Simulation summary

[DFT-r2SCAN] initially clean Ru(0001) surface with Cl at a coverage of 7.9 × 10¹⁴ cm⁻², recoil ejection of Cl from the surface, outermost Cl atom with 3 Cl-Ru bonds to the surface, recoil along the outward surface normal, 0.76 nm² cell, 0 K: mean length of its Cl-Ru bonds to the surface (before the kick) = 2.69 Å, QTAIM charge of the kicked Cl atom prior to the kick = -0.44 e, mean Bader charge on the bonded Ru neighbors before the kick = 0.19 e